Calculated properties

| Crystal | Case | Method | Remark | Result |
|---|---|---|---|---|
| gas-phase abstraction Ni(EtCp)2 + OH → Ni(cyclo[C(CH2CH2)CHCHCHCH])(EtCp) + H2O | - | r²SCAN-D4 on a saddle from the learned potential OrbMol-v2 | not checked against measurements; DFT didn't confirm this saddle | electronic energy of the doublet transition state relative to the separated reactants -11.3 kJ/mol |
| interstitial H in amorphous In-Ga-Zn oxide (In:Ga:Zn = 3:1:1) | 168-atom sample no. 5 | HSE06 (relaxed in HSE06) + transition-state theory with r²SCAN prefactors | a learned potential made the glass; the activation energy is too high, to judge by measurements | log10 D (cm²/s) at 100 °C, q = +1 -17.3; log10 D (cm²/s) at 200 °C, q = +1 -13.9; log10 D (cm²/s) at 300 °C, q = +1 -11.7 |